DFT-LDA run on stannite CZGeS finished: average volume per atom = 17.7 Å³/atom
hybrid DFT (HSE06) run on MgLa2O4 (Cmce, #64) finished: lattice parameter a = 5.503 Å, lattice parameter b = 12.41 Å, c-axis lattice parameter = 5.612 Å, ρ = 6.345 g/cm^3, avg. NN distance rNN = 2.150 Å
DFT (r2SCAN) run on Pb4HgSTe4 (R3m, #160) finished: electron effective mass m* = 0.50 m_0
HSE12 run on SrAgAuAl3 (P63/mmc, #194) finished: incompressibility = 79 GPa
DFT (r2SCAN) run on Cs2Au2TeSe5 (C2) finished: average volume per atom = 34.2 Å³/atom
DFT (PBEsol) run on gold (Fm-3m, #225), (111) biaxial strain, ε∥ = +3%, ε⊥ = 0 finished: basal-plane ρλ = 8.733 10⁻¹⁶ Ω m², ρλ along the c-axis = 8.637 10⁻¹⁶ Ω m², strain energy = 30.01 meV/atom, mean in-plane stress σ∥ (positive = tensile) = 8.760 GPa
DFT (PBEsol) run on PtAgCu (P3m1, #156) finished: Debye temperature from elastic constants = 295.1 K
r2SCAN+D3(BJ) run on thortveitite-type indium pyrosilicate, [001] axis strained uniaxially by +1% finished: calculated direct band gap = 3.682 eV